Compound & Symmetry & System & Theory & Isotropic ¹³C hyperfine coupling a [MHz] & Axial ¹³C hyperfine coupling b (A∥ = a + 2b) [MHz] & Net spin on the atom (in its Voronoi cell) [electrons] \\
\hline
β-carborundum & - & N–C complex (N$_{C}$–C$_{Si}$), 3C polytype, charge 0, spin 1/2, about C3v symmetry, nucleus: C with 4 Si at 1.88 to 1.89 Å, 4.39 Å from the atom with the most spin, mean of 3 alike & PBEsol on HSE06 geometries & 27.6 & 0.58 & 0.010 \\
C (carbon) & Fd-3m & Be–Be complex (Be$_{C}$–Be$_{C}$), charge 0, spin 1, about C3v symmetry, nucleus: C with 3 C at 1.50 to 1.57 Å and 1 Be at 1.60 Å, 2.99 Å from the atom with the most spin, mean of 3 alike & DD-PBE0 on HSE06 geometries & 10.5 & 4.83 & 0.072 \\